First-principles data

Task: estimate the vdW-DF result for Sb3Se4 (R-3m) ([11-20] axis strained by -3.6%, remaining dimensions unchanged).
Answer: D(E) averaged from about 0.2 eV below to about 0.2 eV above EF 0.469 states/eV per atom, E_strained − E_unstrained 5.261 meV atom⁻¹ and uniaxial stress (tension positive) -1.677 GPa

Q: What does r²SCAN give for NbWNi2Rh2 (Imm2)?
A: The D(E) averaged from about 0.2 eV below to about 0.2 eV above EF is 1.153 states/eV per atom.

Q: What does WC give for MnPdN2 (I-42d) (uniaxial strain ∥ [100]: -3.6%)?
A: The D(E) averaged from about 0.2 eV below to about 0.2 eV above EF is 0.744 states/eV per atom.

Task: estimate the HSE06 result for TiIrRhGa (I-4m2).
Answer: D(E) averaged from about 0.2 eV below to about 0.2 eV above EF 0.206 states/eV per atom and average vF 8.362 10⁵ m/s

Q: What does AM05 give for TaTi2SiC4 (P3m1) ((10-10) plane strained biaxially by -1.5%)?
A: The D(E) averaged from about 0.2 eV below to about 0.2 eV above EF is 0.283 states/eV per atom.

Q: What does rev-vdW-DF2 give for SnSHCl (R3m) (remark: doubtful: it relaxed to a cell whose proportions differ from the given one's by over 8%)?
A: The D(E) averaged from about 0.2 eV below to about 0.2 eV above EF is 0.451 states/eV per atom and the average vF is 2.844 10⁵ m/s.

Q: What does r²SCAN give for LaAlRu2O6 (R3) (on the lattice of LaScRu2O6)?
A: The D(E) averaged from about 0.2 eV below to about 0.2 eV above EF is 0.431 states/eV per atom, the DOS spin polarization near EF is -99.97 % and the largest atomic spin magnetic moment is 1.060 μB.

Task: estimate the LDA (VWN) result for UNi4Al (F-43m).
Answer: D(E) averaged from about 0.2 eV below to about 0.2 eV above EF 1.482 states/eV per atom

Task: estimate the LDA result for AuOF (C2/m).
Answer: D(E) averaged from about 0.2 eV below to about 0.2 eV above EF 0.772 states/eV per atom

Q: What does LDA give for MnAu4CuGa2 (P4/mmm) (in the MnRh4CuGa2 lattice)?
A: The D(E) averaged from about 0.2 eV below to about 0.2 eV above EF is 0.381 states/eV per atom, the DOS spin polarization near EF is -19.83 % and the largest atomic spin magnetic moment is 2.999 μB.

Task: estimate the rMS-RPBEl result for Fe4PtAl5 (P4/mmm).
Answer: D(E) averaged from about 0.2 eV below to about 0.2 eV above EF 0.772 states/eV per atom, DOS spin polarization near EF -58.55 % and largest atomic spin magnetic moment 0.750 μB

Task: estimate the TM result for WPd6Ga (P4/mmm) ((100) plane strained biaxially by -1%).
Answer: D(E) averaged from about 0.2 eV below to about 0.2 eV above EF 0.700 states/eV per atom